Within hybrid DFT (HSE06), a defect pair of substitutional C on the B site and substitutional C on the B site in c-BN (charge +1, spin 1/2, about Cs symmetry, nucleus: B with 4 N at 1.54 to 1.60 Å, 2.55 Å from the atom with the most spin, mean of 2 alike) (remark: in a test radical the isotropic part was over 25% off the all-electron value) is found to have a boron-11 hyperfine tensor eigenvalue closest to zero of 3.54 MHz, a middle ¹¹B hyperfine tensor eigenvalue (ordered by magnitude) of 4.29 MHz, a ¹¹B principal hyperfine component Azz (largest in magnitude) of 7.53 MHz and a core-polarization contribution to the ¹¹B isotropic hyperfine coupling constant of -0.75 MHz.